Computed values

crystal & symmetry & case & theory & remark & result \\
\hline
non-crystalline In–Ga–Zn oxide with [In]:[Ga]:[Zn] = 5:1:3 & - & In atom (bonded to 6 O; 3.21 Å from the defect) at interstitial H (charge +1; as a hydroxyl; nearest metals Zn at 2.3 Å, In at 2.6 Å, In at 2.7 Å, In at 2.8 Å and In at 2.9 Å) & r²SCAN & not checked against measurements; a learned potential made the glass; without the cell's charged background, about 0.2 eV higher per unit of positive charge; with the core hole its sign may differ & initial-state In 1s binding-energy shift (relative to its element's mean in the defect-free film) 0.48 eV; initial-state In 1s binding-energy shift (relative to the same atom without the defect) 0.25 eV \\
acetic acid attack in water that cleaves the Sn–O bond of a Sn(OH)$_3$-OSn(OH)$_3$ cluster used to model SnO$_2$ & - & 1 M etchant, 3 more waters treated explicitly, bond from the metal to the incoming group forms first & ωB97M-V/SMD//B3LYP-D4 & this method missed its lab check; the change with temperature is unreliable; the metal has fewer neighbors than in many solids, so may react far more easily than its film; the metal may hold too few waters; ωB97M-V's barriers on metals are below measured ones; forms with a further bridge, which can be much lower, were left out & Gibbs energy barrier at 80 °C (largest rise from the reactants or any minimum reached first) 50.0 kJ/mol; log10 of the Eyring rate per bond in s⁻¹ (80 °C, 1 mol/L of etchant) 5.5 \\
In at the coincidence interface of Cu(111) with Ta-terminated trigonal Ta2N(0001) & - & one solute atom per 0.72 nm², matched at 13:9 surface cells, rotated by 13.9°, Ta2N strained by -1.2% and -1.2% & r²SCAN & this method missed its lab check; an idealized interface, with no sites tried inside the Ta2N; the conductor would break within itself first & Rice-Wang change in the work of separation per solute atom (negative if embrittling) (solute on the Ta2N fracture surface) -0.81 eV; change in the work of separation per area (solute on the Ta2N fracture surface) -0.18 J/m² \\
amorphous hydrogenated silicon carbonitride (a-SiCN:H) containing 39 at.% hydrogen (Si$_{36}$N$_{22}$C$_{28}$H$_{54}$ model) & - & reaction Si-C + H2S → Si-SH + H-C of one molecule with one Si-C bond, at the bond site of the lowest-energy saddle point identified & rev-vdW-DF2 on r2SCAN+rVV10 geometries & barely checked against measurements; the glass is a bond-switching model; probably about 0.2 eV too low, to judge by coupled cluster on molecules; a higher saddle may lie on the way & activation barrier (from the molecule's lowest state beside the bond) 1.09 eV \\
amorphous In-Ga-Zn oxide (In:Ga:Zn = 1:3:6) & - & Zn atom (bonded to 5 O; to 4 O without the defect; 2.62 Å from the defect) at an O vacancy holding two H (charge 0; as two H on metals; the missing O was bonded to 1 Ga and 3 Zn; nearest metals Zn at 2.0 Å, Zn at 2.1 Å, Ga at 2.6 Å, Zn at 2.8 Å and Zn at 3.3 Å) & LAK on r2SCAN geometries & such values missed their lab check; a learned potential made the glass & quadrupole coupling C_Q of ⁶⁷Zn -30.6 MHz \\
indium gallium oxide (amorphous, 3 In per 1 Ga) & - & O atom (bonded to 4 In; 3.01 Å from the defect) at an O vacancy (charge +2; the missing O was bonded to 3 In; nearest metals In at 2.2 Å, In at 2.3 Å, In at 2.3 Å, In at 3.6 Å and In at 3.6 Å) & r²SCAN & not checked against measurements; a learned potential made the glass; without the cell's charged background, about 0.2 eV higher per unit of positive charge; with the core hole its sign may differ & initial-state O 1s binding-energy shift (relative to its element's mean in the defect-free film) 0.13 eV; initial-state O 1s binding-energy shift (relative to the same atom without the defect) 0.21 eV \\
Ti-N bond breaking by aqueous HF etchant on surface-oxidized Ti nitride (surface cluster model Ti(OH)$_3$-NHTi(OH)$_3$) & - & 1 M etchant, 3 more waters treated explicitly, bond from the metal to the incoming group forms first & B3LYP-D4/C-PCM & this method missed its lab check; the metal has fewer neighbors than in many solids, so may react far more easily than its film; the metal may hold too few waters; ωB97M-V's barriers on metals are below measured ones; forms with a further bridge, which can be much lower, were left out & Gibbs energy rise at 25 °C (between the two points that set ωB97M-V's barrier) 23.4 kJ/mol \\
PtAl & #198 & freestanding 2.19-nm-thick (100)-oriented thin film, 18 atomic layers, both surfaces Al/Pt-terminated and cut 0.92 Å above the next Al/Pt plane, T = 300 K, transport along the higher-conductivity in-plane <100> direction & PBEsol on rescaled r2SCAN geometries & not checked against measurements & ballistic conductance per width 5.60 G₀/nm; ballistic conductance per cross-sectional area 0.198 ×10¹⁵ S/m²; ratio to the bulk's ballistic conductance per area 0.950; ratio to the bulk's conductivity (at the same constant relaxation time) 0.979 \\
In interstitial in a-SiOCN with 11% H & - & total charge +1, E$_F$ halfway between the band edges, sample mean over cells with the metal at each cell's lowest-energy site & HSE06 on r2SCAN geometries & not checked against measurements; the glass is a bond-switching model & solution energy (against a free In atom) -1.52 eV \\
decomposition of adsorbed SiClOCH(CH$_2$N(CH$_3$)$_2$)(CH$_3$) to adsorbed SiOCH(CH$_2$N(CH$_3$)$_2$)(CH$_3$) and an adsorbed chlorine atom on the silicon-terminated (111) surface of NiSi$_2$ & - & - & optB88-vdW//rev-vdW-DF2 & not checked against measurements & reaction energy (each species adsorbed separately) -0.20 eV \\
N vacancy with added H near the interface of pseudomorphic Al0.25Ga0.75N on GaN(0001) & - & 1.6 Å deep in GaN, interface 1, Ga-face (0001) GaN/Al$_{0.25}$Ga$_{0.75}$N & HSE06 & one site in one model; the passivant doesn't stay bonded at the defect & net spin moment (charge state +2) 0.00 μB; intrinsic atomic orbital (IAO) charge of the H atom (charge state +2) -0.17 e \\
non-crystalline In–Ga–Zn oxide with [In]:[Ga]:[Zn] = 4:1:1 & - & O atom (bonded to 2 In and 1 Ga; 2.43 Å from the defect) at an O vacancy (charge +2; the missing O was bonded to 3 In and 1 Ga; nearest metals In at 2.2 Å, In at 2.4 Å, Ga at 2.6 Å, In at 2.8 Å and In at 3.8 Å) & LAK on r2SCAN geometries & such values missed their lab check; a learned potential made the glass & quadrupole coupling C_Q of ¹⁷O 5.53 MHz \\